Calculated properties

At the r²SCAN+rVV10 level, the (20-1) surface plane of Ge4Hf2ScSe12V (space group C2, No. 5) shows a surface energy of 0.5 J/m².

At the r2SCAN level, the (111) surface of Ba4Ga8Ge15 (space group I-42m) (remark: may be polar) shows a surface energy of 0.9 J/m².